Simulation summary

With transition-state theory on HSE06-D3(BJ)//r2SCAN+rVV10, we obtain for the reaction SiH4(g) → SiH3* + H* (dissociative adsorption) at two neighbouring atoms of a step's edge (bare Si and bare Si) on 2×1-reconstructed Si(001) with unrebonded SB steps, otherwise H-terminated (slab model with a 4.73 nm² lateral cell) (remark: r2SCAN+rVV10 missed its lab check on barriers; a spin crossing wasn't calculated) a log10(rate/s⁻¹) per free site from the gas at 1 Torr, 400 °C of 3.6, a log10(rate/s⁻¹) per free site from the gas at 1 Torr, 600 °C of 3.4, a log10(rate/s⁻¹) per free site from the gas at 1 Torr, 800 °C of 3.4, a log10(rate/s⁻¹) per free site from the gas at 1 Torr, 1000 °C of 3.4, a log10 k (s⁻¹) for barrier crossing from the adsorbed state, 400 °C of 9.9 and a log10 k (s⁻¹) for barrier crossing from the adsorbed state, 600 °C of 10.1.